DFT results

According to r²SCAN, a Zn atom (with a share of the trapped electrons; neighbours O at 1.92, 2.08 and 2.19 Å; nearest metal Ga at 2.41 Å; 2.47 Å from the defect) at interstitial H (charge -1; as a hydroxyl; nearest metals Zn at 2.5 Å, Zn at 2.6 Å, In at 2.6 Å, In at 2.8 Å and Ga at 2.9 Å) in am-InGaZnO4 (remark: not checked against measurements; a learned potential made the glass; metals trap two of the electrons, and in HSE06 such forms are almost never as stable as charge +1; includes a lasting rearrangement of the glass; without the cell's charged background, about 0.2 eV higher per unit of positive charge; with the core hole its sign may differ) has an initial-state Zn 1s core-level binding energy shift relative to the Zn average in the defect-free film of 0.63 eV and an initial-state ΔBE(Zn 1s) vs. the same atom without the defect of 0.17 eV.

According to r²SCAN, Y_In in zinc-blende InAs (neutral charge state) (remark: the host's gap nearly or wholly closes in this functional) has an Y–As stretching force constant for the 4 nearest As neighbors of 5.8 eV/Å².

According to rev-vdW-DF2//r2SCAN+rVV10, the reaction RuCp2 → C10H9Ru* + H* (by C-H scission, with the H going to the surface's N; RuCp2 = bis(cyclopentadienyl)ruthenium) at a full inhibitor layer of butanal (bound by butanal → C4H7O* + ½ H2; 5.6 per nm²), less one molecule per cell, on bare (100) face of TiN (1.78 nm² of surface per supercell) (remark: not checked against measurements; a spectator ligand has slipped on or left its metal) has an energy change of reaction from isolated reactants to adsorbed products of 2.94 eV.

According to transition-state theory on r2SCAN+rVV10, the reaction Ru(dmbd)(CO)3 → Ru(dmbd)(CO)2* + CO (Ru(dmbd)(CO)3 = tricarbonyl(2,3-dimethylbutadiene)ruthenium) at a full inhibitor layer of acetylacetone (enol) (bound by Hacac + NH2* → C5H7O2* + NH3; 3.4 per nm²) on non-crystalline Si3N4 with 4.3 surface NH2 and 4.3 surface NH per square nanometer (1.16 nm² periodic slab, gas held at 10 Pa) (remark: not checked against measurements; a structure isn't fully relaxed; from a constrained structure, not a true saddle; its edge-sharing tetrahedra may be unusually reactive; one patch of a glass that a learned potential made; the final products' energy is unknown; the slab has a lower form; with estimated vibrations) has a log10 of the net rate per site in s⁻¹ at 150 °C, ignoring competing reactions of -85.7, a log10 of the net rate per site in s⁻¹ at 250 °C, ignoring competing reactions of -69.4 and a log10 of the net rate per site in s⁻¹ at 350 °C, ignoring competing reactions of -58.3.